| Formula | Symmetry | System | Functional | Remark | Result |
|---|---|---|---|---|---|
| the reaction Si3H8* → SiH3SiH2SiH2* + H* on Si-terminated PtSi(011) (axes b < a < c) precovered with 3.8 CH3 per nm² | - | 1.58 nm² cell | harmonic transition-state theory on r2SCAN+rVV10//rev-vdW-DF2 | the same calculation in rev-vdW-DF2 missed its lab check on clean surfaces' barriers; any barrier to entering the layer is left out | log10 of the reactive uptake coefficient at 300 °C, excluding site blocking by the layer -2.7 |
| adsorbed Sb4 cluster on an α-cristobalite SiO₂(101) slab with areal densities of 2.4 nm⁻² for OSi(CH3)3 and 2.4 nm⁻² for OH | - | lowest form found, unreacted with the surface | HSE06+D3(BJ)//r2SCAN+rVV10 | the same calculation in r2SCAN+rVV10 missed its lab check; may include a change of the surface itself; includes a change of depth between the clusters | E_frag (2 + 2 atoms, fragments adsorbed) 3.14 eV |
| the reaction SiCl4* → SiCl3* + Cl* on Si-terminated C54-TiSi2(111) precovered with 13.2 F per nm² | - | 1.36 nm² cell | harmonic transition-state theory on optB88-vdW//rev-vdW-DF2 | the same calculation in rev-vdW-DF2 missed its lab check on clean surfaces' barriers; the layer has a lower arrangement that the search missed; the barrier may be too high, as the path starts above the reactants' lowest state; the surface itself rearranges; counts from the reactant's rearranged layer; the top may be too high, as its layer is in a higher form than the reactant's; the search may have missed a lower arrangement of the layer; may include a further rebuilding of the surface; the layer is metastable; may be too fast, as any rise to the separated fragments isn't counted | log10 of the reactive uptake coefficient at 300 °C, excluding site blocking by the layer -24.7 |
| transition state of the gas-phase abstraction Ir(Me-amd)(CO)2 + H → Ir(CH3NC(CH2)NCH3)(CO)2 + H2 | - | doublet path; Me-amd: N,N'-dimethylacetamidinate | ωB97X-D3(BJ) | - | breaking C–H bond length 1.34 Å; C–H Mayer BO (bond being broken) 0.49; d(H–H) of the forming bond 0.96 Å; forming H···H Mayer bond order 0.50 |
| non-crystalline Ga₂O₃ | - | Ga atom (bonded to 5 O; to 4 O without the defect; 3.50 Å from the defect) at an O vacancy holding one H (charge +1; as H on metal; the missing O was bonded to 3 Ga; nearest metals Ga at 1.7 Å, Ga at 1.9 Å, Ga at 2.3 Å, Ga at 3.0 Å and Ga at 3.7 Å) | HSE06 on r2SCAN geometries | such values missed their lab check; a learned potential made the glass | ⁷¹Ga NMR quadrupolar coupling parameter C_Q -21.3 MHz |
| a-Ga-Zn-O (cation ratio Ga:Zn = 5:1) | - | H atom (of a hydroxyl; nearest O at 0.982 and 1.83 Å; its O has Ga at 1.85 Å (which has 4 O), Zn at 2.12 Å (4 O)) at interstitial H (charge +1; as a hydroxyl; nearest metals Ga at 2.3 Å, Zn at 2.4 Å, Zn at 2.8 Å, Ga at 3.0 Å and Ga at 3.3 Å) | HSE06 on r2SCAN geometries | such values missed their lab check, which had only other elements; a learned potential made the glass | nuclear quadrupole coupling constant C_Q of ²H 0.240 MHz; electric field gradient asymmetry parameter 0.11 |
| monoclinic hafnia | #14 | copper–silicon complex (Cuᵢ–Si_Hf), charge +2, spin 1/2, about C1 symmetry, nucleus: Cu with 5 O at 1.91 to 2.24 Å, 1 Si at 2.52 Å and 1 Hf at 2.74 Å, part of the defect and with the most spin | hybrid DFT (HSE06) | transition-metal guests' couplings missed their lab check; much of the isotropic part may be the PAW potential's error; the orbital term is left out, and may be large | isotropic ⁶³Cu HFCC -317 MHz |
| argutite (germania) | - | gold incorporated on the germanium sublattice, net spin 0 μB at charge +1 and 1 μB at charge 0, in a metastable form at charge 0 | hybrid DFT (HSE06) | the carrier changes its orbital on the way; such barriers missed their lab check, and real ones can be far lower | Marcus barrier for electron capture in charge state +1 0.09 eV; classical barrier for hole capture at charge state 0 (configuration-coordinate diagram) 0.19 eV; Marcus barrier for valence-band hole capture by the 0 charge state 0.17 eV |
| reaction Ni(CH2CHCH2)(Cp)* → Ni(CH2CCH2)(Cp)* + H* on Si-terminated NiSi2(111) precovered with 15.6 Ni per nm² | - | 1.15 nm² cell | harmonic transition-state theory on RPBE//rev-vdW-DF2 | may be too fast, as any rise to the separated fragments isn't counted | log₁₀ of the forward rate constant kf (s⁻¹) at 200 °C 1.9; log₁₀ of the forward rate constant kf (s⁻¹) at 300 °C 3.8; log₁₀ of the forward rate constant kf (s⁻¹) at 400 °C 5.2; log10 of the reaction probability per incident gas molecule at 300 °C -11.2 |
| gaseous WCl5(NiPr2) | - | name: pentachloro(diisopropylamido)tungsten | r2SCAN-D4//ωB97X-D3(BJ) | not checked against measurements | vertical ionisation energy (VIE) 8.98 eV; vertical electron affinity 3.11 eV; electron affinity E(optimized neutral) − E(optimized anion) 3.36 eV; anion vertical detachment energy 3.42 eV |
| Si–N bond scission in aqueous Si(NH₂)₃-NHBH₂, a molecular model of SiBN, by H2O with the aid of H₃PO₄ | - | 3 further explicit waters, etchant at 1 mol/L, associative path | ωB97M-V/C-PCM//B3LYP-D4 | this method missed its lab check; probably overstates the barrier, as another protonated group would leave first; ωB97M-V's Si-N barriers are far below those from measured etch rates | ΔG‡(25 °C, largest rise from reactants or any earlier minimum, incl. off-path) 122.3 kJ mol⁻¹; log10 of the per-bond transition state theory rate in s⁻¹ at 25 °C in 1 M etchant -8.6 |
| single Ag adatom at a type-A step edge (square microfacet) of Pt(111) | - | - | RPBE | - | adatom energy at the step bottom relative to the terrace -0.478 eV |
| Al₈SbAs₇ | #216 | tin incorporated on the antimony sublattice, an ordered alloy | DFT (r2SCAN) | - | tin Bader net charge at a total defect charge of -1 -2.18 e |
| rutile titanium dioxide | #136 | hydrogen–magnesium complex (Hᵢ–Mg_Ti), charge -1, C1 symmetry, local vibrational mode: the highest of 2, mainly a stretch of O-H | DFT (r2SCAN) | the perfect host has unstable modes in r2SCAN; the neighbours' giving way would lower it by roughly 1% | ν_anh(0→1) of the uncoupled mode 3351 cm^-1; anharmonic first-overtone frequency 6480 cm^-1; anharmonically corrected fundamental band position after H-to-D exchange 2479 cm^-1; anharmonicity-corrected H/D isotopic wavenumber ratio 1.351; relative anharmonic shift from the harmonic wavenumber -5.7 % |
| interstitial B in amorphous TiSi | - | relaxed from the largest voids, mean over sites | DFT (r2SCAN) | a learned potential made the glass | QTAIM charge of B at the equilibrium position -1.94 e; volume enclosed by the zero-flux surfaces around B at its equilibrium site 13.5 Å^3; magnetic moment of B at rest (not at a saddle point) 0 μ_B; equilibrium distance between B and the closest atom 2.02 Å |
| EtOH adsorbed on bare diamond(100), with symmetric dimers (2×1) | - | coverage 0.99 per nm², reacted: split into C2H5O (on C) and H (on C), 1 O-H bond opened | rev-vdW-DF2//r2SCAN+rVV10 | the same calculation in r2SCAN+rVV10 missed its lab check; other products may be lower | energy of reactive adsorption from the gas phase, negative for exothermic adsorption -3.35 eV |
| zirconium dioxide | #29 | polar orthorhombic structure, axes b < c < a, in shear on (001) along [010], other stresses relaxed | DFT-PBEsol | - | shear force per unit deformed area at 1.4% shear strain 1.15 GPa; shear force per unit deformed area at 3.5% shear strain 2.84 GPa; shear force per unit deformed area at 5.2% shear strain 4.22 GPa; shear force per unit deformed area at 6.1% shear strain 4.89 GPa; shear force per unit deformed area at 7% shear strain 5.55 GPa; shear force per unit deformed area at 8.8% shear strain 6.73 GPa |
| bare bixbyite Y2O3(111) | - | etch step *Y + *OH + HF(g) → *Y-F + H2O(g) (HF turning OH into H2O; once the site has reacted with 1 HF), 1.94 nm² cell | r2SCAN+rVV10 | not checked against measurements | adsorption energy ΔE_ads of the unreacted species (more negative = more strongly bound) -1.20 eV; net energy change from isolated reactants to isolated products -0.57 eV; adsorbed product complex energy with respect to the isolated reactants -1.48 eV; desorption energy E_des of the volatile product 0.92 eV |
| BAs | F-43m | Au on B's site at the As core of the 30° Shockley partial, Burgers vector 1/6⟨112⟩, line along ⟨110⟩, glide plane (111), core structure: glide set, with its core atoms paired along the line, one defect per 13.5 Å of line | DFT (r2SCAN) | - | nearest-neighbor distance of Au in bulk, q = -1 2.35 Å; Löwdin partial charge of Au in the bulk for the -1 charge state 0.70 e; Hirshfeld magnetic moment of Au in the bulk in charge state -1 0.22 μ_B |
| individual Ti atom on the (0001) surface of Os | - | - | transition-state theory on PBEsol with r2SCAN+rVV10's prefactor | the same calculation in r2SCAN+rVV10 missed its lab check on barriers | single-path hopping rate in the most favourable direction at 25 °C 290000 s⁻¹; single-path hopping rate in the most favourable direction at 100 °C 7.7e+06 s⁻¹; single-path hopping rate in the most favourable direction at 250 °C 3.3e+08 s⁻¹; single-path hopping rate in the most favourable direction at 400 °C 2.6e+09 s⁻¹ |
| a single Zr adatom at a B step (with a triangular microfacet) of Hf(0001) | - | - | RPBE | the same calculation in r2SCAN+rVV10 missed its lab check on metal adatoms | atomic adsorption energy at the ascending step edge, relative to the free atom (negative if bound) -5.472 eV |
| amorphous In-Zn oxide (In:Zn = 1:1) | - | O atom (bonded to 2 In and 2 Zn; 3.27 Å from the defect) (the higher in coupling of 2 such) at an O vacancy with one H 4.2 Å away (charge +1; as H on metal; the missing O was bonded to 3 In and 1 Zn; the metals nearest to the vacant site are In at 2.0 Å, In at 2.3 Å, In at 2.5 Å, Zn at 2.6 Å and Zn at 2.6 Å) | LAK on r2SCAN geometries | such values missed their lab check; a learned potential made the glass | ¹⁷O QCC (C_Q) 2.48 MHz |
| bixbyite indium(III) oxide | #206 | silicon–molybdenum complex (Si_In–Mo_In), charge +2, spin 1, on the In site with 6 O at a mean 2.19 Å and the In site with 6 O at a mean 2.19 Å, about C1 symmetry, nucleus: Mo with 6 O at 1.92 to 2.27 Å, part of the defect and with the most spin | DD-PBE0 on HSE06 geometries | - | spin-up minus spin-down electron count in the atom's Voronoi cell 1.605 electrons |
| amorphous In-Ga-Zn oxide (In:Ga:Zn = 4:2:3) | - | O atom (bonded to 3 In and 1 Zn; 3.11 Å from the defect) at an O vacancy with one H 3.5 Å away (charge -1; as H on metal; the missing O was bonded to 3 In and 1 Zn; the metals nearest to the vacant site are In at 1.9 Å, In at 2.2 Å, In at 2.2 Å, In at 2.4 Å and Zn at 2.9 Å) | DFT (r2SCAN) | such values missed their lab check; a learned potential made the glass; it may ionize in a larger cell; metals trap two of the electrons, and in HSE06 such forms are almost never as stable as charge +1 | ¹⁷O QCC (C_Q) 2.24 MHz; electric field gradient asymmetry parameter 0.51 |